Computed values

compound  symmetry  case  theory  remark  result
gaseous AlMe2(SiMe3)  -  name: dimethyl(trimethylsilyl)aluminium  ωB97M-V without VV10//ωB97X-D3(BJ)  -  dipole moment 0.02 D
clean (0001) surface of ruthenium  -  FC6H4NH2 adsorbed, 1.01 nm² cell, gas at 10 Pa  transition-state theory on r²SCAN+rVV10  -  log10 of the equilibrium fractional coverage by the intact molecule, ignoring reactions (250 °C) 0.0
P42/nmc ZrO2 containing 6.25 cation% Ge and non-compensating O vacancies on 3.12% of the O sublattice  -  stress-free, one quasi-random Zr30Ge2O62 cell  HSE  not checked against measurements; the tetragonal cell is distorted, and is tetragonal only on average  calculated band gap (counting any defect levels) 3.78 eV
(101) face of alpha-cristobalite SiO2 carrying 4.9 hydroxyls per square nanometre as single silanols  -  Si atom (in ClH2OSi; bonded to H, O and Cl, and to O of the surface) of the adsorbed product of the step O-SiHCl2* + H2O → O-SiHCl(OH)* + HCl (earlier: SiHCl3 binds at O-H and loses Cl as HCl), coverage 0.61 per nm²  r²SCAN on r²SCAN+rVV10 geometries  the product may have lower forms  Bader charge of Si (ground state) 3.01 e; Bader charge of Si (with the core hole, counting its charge) 2.80 e; adsorbate's gain of Bader electrons with the core hole (which overstates the charge transfer) 0.23
reaction Ru(CH3C(O)CC(CH3)O)(acac)(CO)2* → Ru(acac)(CO)2* + CH3C(O)CC(CH3)O* on Ru/Si-terminated CsCl-type RuSi(110)  -  acac: acetylacetonate  rev-vdW-DF2  this method puts whole depositions too far uphill  reaction energy (each species adsorbed separately) -1.03 eV
polar orthorhombic (Pca21) Hf0.5Zr0.5O2 with Bi on 18.8% of the cation sites and compensating vacancies on 4.69% of the O sites  -  stress-free, one quasi-random Hf13Zr13Bi6O61 cell, uniform polarization reversal with the polar and spacer layers swapping roles  r²SCAN  not checked against measurements; includes an atom's hop to another site  switching barrier 47.8 meV per formula unit; energy of the reversed state relative to the start, with the dopants left in place 40.0 meV per formula unit; spontaneous polarization (half the charge switched along c) 37.1 μC/cm²
amorphous InGaZnO4  -  O atom (neighbours Ga at 1.90 Å (which has 4 O), In at 2.18 Å (5 O), In at 2.23 Å (6 O), In at 2.56 Å (6 O)), defect-free, quenched sample 5, 1 eV broadening, energy scale calibrated to ZnO's measured peak  LAK with a full core hole on r²SCAN geometries  such values missed their lab check; a learned potential made the glass  onset of the O K-edge absorption (where the cross-section reaches 0.25 Mb) 531.98 eV; centroid of the O K-edge absorption (over 528 to 548 eV) 538.17 eV; peak energy of the O K-edge absorption (1st of 2 peaks) 533.3 eV; peak energy of the O K-edge absorption (2nd of 2 peaks) 538.9 eV
amorphous mixed oxide of indium, gallium and zinc in the atomic proportions 3:1:1  -  Ga atom (bonded to 4 O; 3.32 Å from the defect) at an O vacancy holding one H (charge +1; as H on metal; the missing O was bonded to 2 In and 1 Ga; nearest metals Ga at 1.6 Å, In at 2.2 Å, In at 2.6 Å, In at 3.2 Å and In at 3.6 Å)  r²SCAN  such values missed their lab check; a learned potential made the glass; the sign means little, as η is near 1  quadrupole coupling C_Q of ⁷¹Ga -13.4 MHz; field-gradient asymmetry η 0.98
stack of HfO2 on GaAs(110)  -  interface 1, the upper (110) face of GaAs against HfO2  HISS  one small model of the interface; the same calculation in HSE06 missed its lab check  valence band offset (VBM of GaAs less that of amorphous HfO2) 3.95 eV; conduction band offset (CBM of amorphous HfO2 less that of GaAs) 0.78 eV
rhombohedral YOF  R-3m  interstitial P  r²SCAN  this charge state isn't settled  Bader charge of the P atom (defect charge +5) 3.87 e; Bader charge of the P atom (defect charge +3) 2.28 e; Bader charge of the P atom (defect charge +1) 0.92 e; Bader charge of the P atom (defect charge -1) -0.42 e; Bader charge of the P atom (defect charge -3) -1.74 e
interstitial O in amorphous In-Ga-Zn oxide (In:Ga:Zn = 4:1:1)  -  at a site where it rests at charge 0 as a peroxide ion, with O bonded to In at 2.22 Å, In at 2.30 Å, In at 2.30 Å, and O bonded to In at 2.16 Å, In at 2.17 Å  HSE  a learned potential made the glass; not checked against measurements, and a related check on crystals missed; a single hole may be bound too weakly; one site in one model; includes a lasting rearrangement of the glass  transition level below conduction band (0/-1) 0.08 eV; transition level below conduction band (-1/-2) 1.05 eV; transition level above valence band (0/-1) 2.02 eV; transition level above valence band (-1/-2) 1.06 eV
gas-phase reaction Cu(hfac)2(NH2Me) → Cu(hfac)2 + MeNH2  -  hfac: hexafluoroacetylacetonato  a collision-limit estimate on ωB97M-V//PBE0-D3(BJ)  not checked against measurements  log10 of an upper bound on the high-pressure rate constant in s⁻¹ (200 °C) 9.1; log10 of an upper bound on the high-pressure rate constant in s⁻¹ (300 °C) 10.6; log10 of an upper bound on the high-pressure rate constant in s⁻¹ (400 °C) 11.7
SiH2(NHtBu)2 adsorbed on hydroxylated bixbyite Y2O3(111), with 3.1 bridging OH per nm²  -  coverage 0.52 per nm², intact  HSE06-D3//r²SCAN+rVV10  not checked against measurements  adsorption energy (negative if bound) -2.50 eV
gaseous Sr(C5Me5)2  -  name: bis(pentamethylcyclopentadienyl)strontium  ωB97M-V without VV10//ωB97X-D3(BJ)  not checked against measurements  mean static electronic polarizability 38.4 Å³
ion-pair production in the gas phase (e + MoClBr2 → MoBr2⁺ + Cl⁻ + e)  -  -  CCSD(T)//ωB97X-D3(BJ)  not checked against measurements  thermochemical threshold energy at 0 K 8.80 eV
pristine molybdenum (110) substrate  -  intact adsorbed pyrrole, coverage 0.89 per nm²  r²SCAN on r²SCAN+rVV10 geometries  -  work function with the adsorbate 3.70 eV
Na substitutional at the In site of freestanding single-layer InSe  -  -  r²SCAN+rVV10  the same atoms are lower as another defect; such values missed their lab check  transition level above valence band (0/-1) 1.26 eV; transition level below conduction band (0/-1) 0.81 eV; transition level relative to the vacuum level (0/-1) -5.00 eV; transition level above valence band (+2/0) -0.20 eV; transition level below conduction band (+2/0) 2.27 eV; transition level relative to the vacuum level (+2/0) -6.47 eV
GaMe3 adsorbed on bare MgO(100)  -  coverage 0.71 per nm², intact  r²SCAN+rVV10  not checked against measurements  adsorption energy (negative if bound) -1.41 eV
CH2C on Pt(111)  -  -  rev-vdW-DF2  -  net Bader charge on the adsorbate -0.12 e; work function change on adsorption (one adsorbate per 1.29 nm²) -0.38 eV; highest harmonic wavenumber of the adsorbate 3097 cm-1
gas-phase dissociative electron attachment e⁻ + SiMe2(OSiH3) → SiMe2 + SiH3O⁻  -  -  CCSD(T)//ωB97X-D3(BJ)  not checked against measurements  thermochemical threshold energy at 0 K 1.32 eV
isolated neutral K–Se atom pair  -  lowest electronic state found, relative to the separate atoms  scalar-relativistic ωB97M-V  not checked against measurements  interaction energy (0.2 Å apart) 11803.6 eV; interaction energy (0.25 Å apart) 7206.5 eV; interaction energy (0.3 Å apart) 4681.4 eV; interaction energy (0.35 Å apart) 3218.8 eV; interaction energy (0.4 Å apart) 2318.0 eV; interaction energy (0.45 Å apart) 1689.0 eV
isolated neutral Te–Ba atom pair  -  lowest electronic state found, relative to the separate atoms  scalar-relativistic ωB97M-V  not checked against measurements  interaction energy (2.4 Å apart) -1.112 eV; interaction energy (2.6 Å apart) -2.619 eV
HNEt2 adsorbed on bare monoclinic ZrO2(-111)  -  coverage 0.75 per nm², intact  r²SCAN+rVV10  -  adsorption energy (negative if bound) -1.55 eV
amorphous Ga-Zn oxide (Ga:Zn = 2:1)  -  O atom (bonded to 3 Ga at 1.85 to 2.00 Å), defect-free, quenched sample 2  LAK on r²SCAN geometries  such values missed their lab check; a learned potential made the glass  quadrupole coupling C_Q of ¹⁷O 4.52 MHz
clean RuAl(110)  -  surface Al atom (bonded to 6 Ru and 3 Al, and to S of the adsorbate; level with the adsorbate-free surface's top heavy atom) beside reacted H2S (split into S (on Al and Ru) and 2 × H (on Ru)), coverage 1.00 per nm²  r²SCAN ΔSCF on r²SCAN+rVV10 geometries  its lab check passed, but had no case like this; its calibration, in a metal, may not carry over; other products may be lower  core-level Al 2p3/2 binding energy (from the Fermi level, calibrated to one measured line) 72.15 eV
Si(100)-(2×1), with one Cl on each dimer atom  -  etch step (*Si)2(*SiCl)Si• + CCl4(g) → (*Si)2(*SiCl)SiCl + CCl3(g) (the dangling bond taking Cl from CCl4), 1.18 nm² cell  r²SCAN+rVV10  its k-points omit Γ, so the gap may be too wide  highest occupied level of the slab (before the step, relative to vacuum) -6.07 eV; lowest unoccupied level of the slab (before the step, relative to vacuum) -4.94 eV; highest occupied level of the slab (after the step, with any gaseous product gone, relative to vacuum) -6.21 eV; lowest unoccupied level of the slab (after the step, with any gaseous product gone, relative to vacuum) -4.71 eV
coherently strained Mo on TiN(111) with a full O monolayer where the next N layer would sit  -  -  r²SCAN+rVV10  this method missed its lab check on wetting; an idealized termination  energy per atom to add monolayer 1 from the unstrained bulk metal (negative if it wets) 2.35 eV; energy per atom to add monolayer 2 from the unstrained bulk metal -0.24 eV; energy per atom to add monolayer 3 from the unstrained bulk metal 0.75 eV; change in surface energy from the first monolayer, against the bulk metal 4.87 J/m²; binding energy per atom of the first monolayer against free atoms (positive if bound) 3.64 eV
surface step CCHCH2CHC* + O* → CCHCHCHC* + OH* on the (111) face of iridium  -  -  optB88-vdW//rev-vdW-DF2  not checked against measurements  reaction energy (each species adsorbed separately) 0.34 eV
reactant complex of the gas-phase protolysis Rh(CH2CHCHCH2)Cp + HCOOH → Rh(CH2CHCHCH2)(HCOO) + CpH  -  singlet  ωB97X-D3(BJ)  -  Rh-C distance (bond that the reaction breaks) 2.20 Å; Rh-C Mayer bond order (bond that the reaction breaks) 1.98; H-O distance (bond that the reaction breaks) 0.99 Å; H-O Mayer bond order (bond that the reaction breaks) 0.89; Rh-O distance (bond that the reaction forms) 3.43 Å; Rh-O Mayer bond order (bond that the reaction forms) 0.00
AlN(0001) with a mixed 3:1 NH2:NH3 termination, one group on every top Al atom  -  reaction N-H* + HfCp2Cl2 → N-Hf(C5H5)2Cl* + HCl (HfCp2Cl2 = dichlorobis(cyclopentadienyl)hafnium), 1.00 nm² cell, gas at 10 Pa  transition-state theory on ωB97M-V//r²SCAN+rVV10  r2SCAN+rVV10 missed its lab check on sticking probabilities; a higher saddle may lie on the way; an upper limit; crowded by its periodic images; the polar slab has an unscreened field  log10 of the net rate per site in s⁻¹, ignoring competing reactions (150 °C) -14.9; log10 of the net rate per site in s⁻¹, ignoring competing reactions (250 °C) -12.3; log10 of the net rate per site in s⁻¹, ignoring competing reactions (350 °C) -10.5; log10 of the net rate per site in s⁻¹, ignoring competing reactions (450 °C) -9.2
Mo(PF3)6 adsorbate on Mo3Si(110), Si-terminated  -  -  rev-vdW-DF2  this method missed its lab check  adsorption energy (negative if bound) -0.48 eV; formation energy (against Mo(s), HF(g), PH3(g) and H2(g)) -11.94 eV
anion dissociation (GaHF2⁻ → GaHF⁻ + F, gas phase)  -  -  ωB97M-V//ωB97X-D3(BJ)  not checked against measurements  dissociation energy at 0 K 4.64 eV